Simulation summary

Cs4Rb2SbBi [P-6m2], Ba substituting for Cs (next to 1 Bi, 4 Cs, 3 Rb and 3 Sb), 1 in 16 | PET-OMAD-S+D3(BJ) (machine-learned potential) | substitution energy: -0.31 eV
BaO [P4_2/mnm, no. 136], La dopant on a Ba site (La_Ba), 1 in every 16 substituted | r2SCAN+D3(BJ) (remark: doubtful: it includes the strain energy of another functional's geometry) | substitution energy: -1.09 eV
Sc3GeN [Cmcm, no. 63], Bi dopant on a Sc site (Bi_Sc) (14-fold site), 1 in every 18 substituted | DFT-HSE06 | substitution energy: 3.37 eV
Sc4Y3N7 [R-3m, no. 166], Zr dopant on an Y site (Zr_Y) (site 1 of 2), 1 in every 9 substituted | SevenNet-0 (machine-learned potential) | substitution energy: -0.38 eV
Ni4MnSc [F-43m, no. 216], Li dopant on a Ni site (Li_Ni), 1 in every 16 substituted | DFT-PBEsol | substitution energy: 0.88 eV
Mo3TiS5Se3 [Cm, no. 8], In dopant on a Mo site (In_Mo) (site 3 of 3), 1 in every 6 substituted | rev-vdW-DF2 (remark: doubtful: it includes the strain energy of another functional's geometry) | substitution energy: 3.37 eV
Cu4CaP2 [R-3m, no. 166], Si dopant on a P site (Si_P), 1 in every 8 substituted | MS-PBEl (remark: doubtful: it includes the strain energy of another functional's geometry) | substitution energy: 0.72 eV
In2ScS4 [Imma, no. 74], Al dopant on an In site (Al_In) (4-fold site), 1 in every 8 substituted | DFT-PBEsol | substitution energy: -0.95 eV
CaGeO3 perovskite [Pnma, no. 62], Se dopant on an O site (Se_O) (4-fold site), 1 in every 24 substituted | MACE-MPA-0 (machine-learned potential) | substitution energy: 5.70 eV
1T-TiS2, vanadium dopant on a Ti site, 1 in every 9 substituted | r2SCAN+D3(BJ)-ATM | substitution energy: 1.70 eV
Mo3Ir [Pm-3n], Ce substituting for Mo, 1 in 24 | DFT-HSE06 (remark: doubtful: it includes the strain energy of another functional's geometry) | substitution energy: 0.67 eV
Ga2InP3 [P3m1, no. 156], Cd dopant on a Ga site (Cd_Ga) (site 3 of 4), 1 in every 12 substituted | DFT-PBEsol (remark: doubtful) | substitution energy: 1.24 eV
ReZnF6 [R-3, no. 148], Al dopant on a Zn site (Al_Zn), 1 in every 4 substituted | MACE-MPA-0 (machine-learned potential) | substitution energy: -2.95 eV
chalcopyrite AlCuTe2, Rh dopant on an Al site (Rh_Al), 1 in every 8 substituted | DFT-HSE06 (remark: doubtful: it includes the strain energy of another functional's geometry) | substitution energy: 2.20 eV
Cu2Ga2SeTe3 [C2], Zn substituting for Ga, 1 in 8 | SevenNet-0 (machine-learned potential) | substitution energy: -0.05 eV
Bi3Ba7O2 [I4/mmm, no. 139], Sb dopant on a Bi site (Sb_Bi) (9-fold site), 1 in every 6 substituted | DFT-HSE06 (remark: doubtful: it includes the strain energy of another functional's geometry) | substitution energy: -0.28 eV
ScBr2I [C2/m], Zr substituting for Sc, 1 in 8 | TM (remark: doubtful: it includes the strain energy of another functional's geometry) | substitution energy: 1.73 eV
ZnAg2ScF7 [Imm2, no. 44], Cd dopant on a Zn site (Cd_Zn), 1 in every 4 substituted | DFT-r2SCAN | substitution energy: 0.73 eV
Rh2MnTi3 [P4/mmm, no. 123], Mo dopant on a Ti site (Mo_Ti) (14-fold site), 1 in every 12 substituted | DFT-r2SCAN | substitution energy: 1.68 eV
AgCrTiS4 [P2/m], Mg substituting for Ag (site 1 of 2), 1 in 4 | DFT-r2SCAN (remark: doubtful: it includes the strain energy of another functional's geometry) | substitution energy: -2.50 eV
Sr2Ca2SbBiO [I4mm, no. 107], As dopant on a Bi site (As_Bi), 1 in every 5 substituted | DFT-r2SCAN | substitution energy: -0.61 eV
HfTaV2Ge2 [P4mm], Zr substituting for Hf, 1 in 4 | DFT-r2SCAN | substitution energy: -0.14 eV
CaNi3CuB [P6/mmm], Au substituting for Cu, 1 in 6 | r2SCAN+rVV10 | substitution energy: -0.57 eV
CuAu-ordered InCuS2 [P-4m2, no. 115], Ni dopant on an In site (Ni_In), 1 in every 8 substituted | DFT-r2SCAN | substitution energy: 1.19 eV
NiAs-type AlAs, B dopant on an Al site (B_Al), 1 in every 18 substituted | DFT-r2SCAN | substitution energy: 2.54 eV
Rh5Ru4 [I4/mmm, no. 139], Pd dopant on a Rh site (Pd_Rh) (next to 8 Rh and 4 Ru), 1 in every 15 substituted | DFT-PBEsol | substitution energy: 0.19 eV
Zr2RuGa8 [P4/mmm], Sn substituting for Ga (site 2 of 3), 1 in 32 | PET-OMAD-S (machine-learned potential) | substitution energy: 0.50 eV
Cs2Sr2AsBi [P4mm, no. 99], Ge dopant on a Bi site (Ge_Bi), 1 in every 4 substituted | MS0 (remark: doubtful: it includes the strain energy of another functional's geometry) | substitution energy: 1.96 eV
NaLa2RuO6 [P21/c], Li substituting for Na, 1 in 4 | DFT-r2SCAN (remark: not the ground state) | substitution energy: -0.49 eV
Sc2GeSe4 [I41/amd], Bi substituting for Ge, 1 in 4 | rSCAN (remark: doubtful: it includes the strain energy of another functional's geometry) | substitution energy: 0.61 eV
zincblende InAs [F-43m, no. 216], Hg dopant on an In site (Hg_In), 1 in every 16 substituted | PET-OMat-S (machine-learned potential) | substitution energy: 1.05 eV
ScFe4P2 [P42/mnm], Pt substituting for Fe, 1 in 16 | r2SCAN+rVV10 (remark: doubtful: it includes the strain energy of another functional's geometry) | substitution energy: -0.37 eV